| Formula | Space group | System | Theory | Remark | Result |
|---|---|---|---|---|---|
| hexagonal La2O3 | #164 | Al–Zr complex (Al_La–Zr_La), q = 0, S = 1/2, approximate Cs symmetry | r²SCAN on HSE06 geometries | this charge is never the stable one | N↑ − N↓ summed over all Al atoms 0.01 electrons; N↑ − N↓ summed over all La atoms 0.19 electrons; N↑ − N↓ summed over all O atoms 0.35 electrons; N↑ − N↓ summed over all Zr atoms 0.44 electrons |
| alpha-Al2O3 | #167 | Cr atom occupying an Al lattice site (Cr_Al), charge state +1, total spin 1, approximate point group C1 | DD-PBE0 on HSE06 geometries | - | N↑ − N↓ summed over all Al atoms 0.02 electrons; N↑ − N↓ summed over all Cr atoms 1.96 electrons; N↑ − N↓ summed over all O atoms 0.02 electrons |
| wurtzite GaN | - | Al–Li complex (Al_Ga–Li_Ga), charge state 0, total spin 1, approximate point group C1 | PBEsol on HSE06 geometries | - | N↑ − N↓ summed over all Al atoms 0.00 electrons; N↑ − N↓ summed over all Ga atoms 0.01 electrons; N↑ − N↓ summed over all Li atoms 0.04 electrons; N↑ − N↓ summed over all N atoms 1.96 electrons |
| wurtzite AlN | - | Ca–Ca complex (Ca_Al–Ca_Al), q = +1, S = 3/2, approximately C1 symmetry | DD-PBE0 on HSE06 geometries | the ground state is unsure | N↑ − N↓ summed over all Al atoms -0.01 electrons; N↑ − N↓ summed over all Ca atoms 0.15 electrons; N↑ − N↓ summed over all N atoms 2.86 electrons |
| rutile GeO2 | #136 | Al–Ga complex (Al_Ge–Ga_Ge), q = 0, S = 1, approx. Cs point group | PBEsol on HSE06 geometries | not a gapped ground state in this method | N↑ − N↓ summed over all Al atoms -0.01 electrons; N↑ − N↓ summed over all Ga atoms -0.01 electrons; N↑ − N↓ summed over all Ge atoms -0.05 electrons; N↑ − N↓ summed over all O atoms 2.06 electrons |
| rutile SnO2 | #136 | Al–Sb complex (Al_Sn–Sb_Sn), q = +1, S = 1/2, approximately C1 symmetry | PBEsol on HSE06 geometries | - | N↑ − N↓ summed over all Al atoms -0.01 electrons; N↑ − N↓ summed over all O atoms 1.03 electrons; N↑ − N↓ summed over all Sb atoms 0.00 electrons; N↑ − N↓ summed over all Sn atoms -0.03 electrons |
| 4H-SiC | #186 | Al–C complex (Al_Si–C_Si), 4H, q = 0, S = 1/2, Si(k)–Si(k) sites, approx. C1 symmetry | HSE06 | - | N↑ − N↓ summed over all Al atoms 0.05 electrons; N↑ − N↓ summed over all C atoms 0.92 electrons; N↑ − N↓ summed over all Si atoms 0.03 electrons |
| hafnium zirconium oxide (HfZrO4) | #7 | Al–Y complex (Al_Hf–Y_Zr), polar o-phase, (001) planes stacked Hf/Zr/Hf/Zr, q = -1, spin state S = 1/2, local symmetry ~C1 | DD-PBE0 on HSE06 geometries | this charge is never the stable one | N↑ − N↓ summed over all Al atoms -0.01 electrons; N↑ − N↓ summed over all Hf atoms -0.01 electrons; N↑ − N↓ summed over all O atoms 1.03 electrons; N↑ − N↓ summed over all Y atoms 0.00 electrons; N↑ − N↓ summed over all Zr atoms -0.01 electrons |
| Si2N2O | Cmc21 | Al on Si's site next to B on Si's site, charge +1, spin 3/2, about C1 symmetry | HSE06 | - | N↑ − N↓ summed over all Al atoms 0.00 electrons; N↑ − N↓ summed over all B atoms -0.02 electrons; N↑ − N↓ summed over all N atoms 2.80 electrons; N↑ − N↓ summed over all O atoms 0.23 electrons; N↑ − N↓ summed over all Si atoms -0.01 electrons |
| cubic C | #227 | Al–C complex (Al_C–C_i), q = 0, S = 1/2, approximately C1 symmetry | HSE06 | - | N↑ − N↓ summed over all Al atoms 0.00 electrons; N↑ − N↓ summed over all C atoms 1.00 electrons |
| hexagonal BN | - | Al–Si complex (Al_B–Si_B), charge state 0, total spin S = 1/2, near-C1 symmetry, experimental lattice constants | DD-PBE0 on HSE06 geometries | - | N↑ − N↓ summed over all Al atoms 0.00 electrons; N↑ − N↓ summed over all B atoms 0.10 electrons; N↑ − N↓ summed over all N atoms 0.31 electrons; N↑ − N↓ summed over all Si atoms 0.59 electrons |